Computed values

compound  space group  method  result
HfTaC$_2$  P4/mmm  PET-OMAD-S (machine-learned potential)  lowest Γ-point phonon frequency excluding acoustic modes (imaginary reported as negative) 152.3 cm⁻¹
ordered WSe$_{1.5}$Te$_{0.5}$  P2$_1$/m  PET-MAD-S 1.6+D3(BJ) (machine-learned potential)  mean atomic volume 22.0 Å^3/atom